1. Li2Al2SeTe3 (C2, no. 5): HSE06 mean interatomic distance between lithium and its 4 nearest neighbouring atoms 2.720 Å
2. Rb2NaLiZn2O4 (Cm, no. 8): r2SCAN mean interatomic distance between lithium and its 4 nearest neighbouring atoms 2.052 Å, mean interatomic distance between sodium and its 4 nearest neighbouring atoms 2.221 Å
3. Li2PbSnS2Se2 (C2, no. 5): r2SCAN mean interatomic distance between lithium and its 4 nearest neighbouring atoms 2.544 Å
4. Rb2LiAgThO4 (Cm): HSE06 mean interatomic distance between lithium and its 4 nearest neighbouring atoms 2.103 Å, mean interatomic distance between silver and its 4 nearest neighbouring atoms 2.409 Å
5. Na2LiTaSSe3 (Cm, no. 8): r2SCAN mean interatomic distance between lithium and its 4 nearest neighbouring atoms 2.580 Å, mean interatomic distance between sodium and its 4 nearest neighbouring atoms 2.918 Å
6. NaLiCa2AsP (Pmm2, no. 25), superlattice, 1/1 stacking: r2SCAN mean interatomic distance between lithium and its 4 nearest neighbouring atoms 2.874 Å